r2SCANh run on Li1 Na1 S1 (F-43m) finished: net magnetic moment μ = 0.00 μB/atom